[rev-vdW-DF2] loss of one H atom from adsorbed CHCHCHCC to the Ru(10-11) surface, leaving CCHCHCC* and H*: C-H distance in the transition state (breaking bond) = 1.54 Å, magnitude of the transition state's imaginary frequency (rigid slab) = 892 cm-1, net Bader charge on the adsorbate in the transition state = -1.17 e, zero-point correction to the forward barrier = -0.16 eV
[rev-vdW-DF2] the reaction Mo(N(CH3)2)4* → Mo(CH3NCH2)(N(CH3)2)3* + H* on Mo(321) (remark: the barrier may be far too high, as the path may not begin at the reactant's lowest pose): C-H distance in the transition state (breaking bond) = 1.45 Å, magnitude of the transition state's imaginary frequency (rigid slab) = 848 cm-1, net Bader charge on the adsorbate in the transition state = -1.07 e, zero-point correction to the forward barrier = -0.14 eV